1. antipolar o-Hf0.5Zr0.5O2 (Pbca) with 12.5% La cation substitution compensated by 3.12% vacancies on the O sublattice, stress-free, one quasi-random Hf14Zr14La4O62 cell: r²SCAN+rVV10 cell volume normalized per cation site 34.66 Å³
2. AlN (wurtzite), Ca content 25% and Hf content 25% of cation sites, stress-free, one quasi-random Al24Ca12Hf12N48 cell, uniform polarization reversal through the layered hexagonal structure: r²SCAN+rVV10 volume per cation site (TS) 24.87 Å³, transition-state c/a ratio 1.258, theoretical band-gap energy (at the transition state) 1.34 eV
3. polar orthorhombic (Pca21) Hf0.5Zr0.5O2 with Ge on 6.25% of the cation sites, (111) film at 0% biaxial strain, one quasi-random Hf15Zr15Ge2O64 cell, uniform polarization reversal with oxygen crossing the cation planes, through Pbcm: r²SCAN+rVV10 volume per cation site (TS) 32.69 Å³, theoretical band-gap energy (at the transition state) 4.09 eV
4. orthorhombic Pca2₁ Hf0.5Zr0.5O2, (111) film at +3% biaxial strain, one quasi-random Hf16Zr16O64 cell, uniform polarization reversal through the tetragonal structure: r²SCAN+rVV10 (remark: the tetragonal structure is no minimum here, so the path may pass by others) volume per cation site (TS) 34.30 Å³, theoretical band-gap energy (at the transition state) 4.67 eV
5. HfO2 (polar orthorhombic Pca2₁) doped with Sc on 12.5% of the cation sublattice and charge-balanced by vacancies on 3.12% of O sites, (001) film at +2% biaxial strain, one quasi-random Hf28Sc4O62 cell: r²SCAN+rVV10 cell volume normalized per cation site 34.02 Å³, mean polar off-site displacement of the anion sublattice from fluorite 0.230 Å, average in-plane stress (positive = tensile, negative = compressive) 8.3 GPa
6. ZnO (wurtzite), Na content 8.33% and In content 8.33% of cation sites, stress-free, one quasi-random Zn40Na4In4O48 cell: r²SCAN+rVV10 cell volume normalized per cation site 24.43 Å³, c/a ratio 1.588, ū (cell-averaged internal parameter) 0.3855
7. ZrO2 (polar orthorhombic Pca2₁) doped with Ca on 6.25% of the cation sublattice and charge-balanced by vacancies on 3.12% of O sites, stress-free, one quasi-random Zr30Ca2O62 cell: r²SCAN+rVV10 (remark: the polar phase is strongly distorted) cell volume normalized per cation site 34.11 Å³, mean polar off-site displacement of the anion sublattice from fluorite 0.177 Å
8. HfO2 (polar orthorhombic Pca2₁) doped with Bi on 12.5% of the cation sublattice and charge-balanced by vacancies on 3.12% of O sites, stress-free, one quasi-random Hf28Bi4O62 cell, uniform polarization reversal through the tetragonal structure: r²SCAN+rVV10 volume per cation site (TS) 34.25 Å³, theoretical band-gap energy (at the transition state) 2.56 eV